Computed values

low-density amorphous InGaZnO₄ (5.24 g/cm³), In atom (bonded to 6 O; 3.89 Å from the defect) at interstitial H (charge -1; as a hydroxyl; nearest metals Zn at 2.7 Å, In at 2.8 Å, Ga at 2.8 Å, In at 3.0 Å and Zn at 3.1 Å) | r2SCAN (remark: such values missed their lab check, which had only other elements; a learned potential made the glass; metals trap two of the electrons, and in HSE06 such forms are almost never as stable as charge +1; includes a lasting rearrangement of the glass; the sign means little, as η is near 1) | quadrupole coupling C_Q of ¹¹⁵In 98 MHz | field-gradient asymmetry η 0.98